Simulation summary

With r2SCAN-D4//PBE0-D3(BJ), we obtain for the gas-phase reaction Zr(NMe2)2(OH)2 → Zr(NMe2)2(OH) + OH (remark: not checked against measurements) a BDE_298 of 505.4 kJ mol⁻¹. With HISS, we obtain for tungsten at the hafnium position (W_Hf) in ordered Hf0.5Zr0.5O2 [#7] (total spin moment of 3 μB in the -1 charge state and 2 μB in the -2 charge state) (remark: one charge is never the lowest (negative U); from an extrapolated curve; such values missed their lab check) an energy released on relaxing charge state -2 from the equilibrium geometry of charge state -1 to its own of 1.07 eV and a Huang-Rhys parameter for charge state -2, from the relaxed geometry of charge state -1 of 33.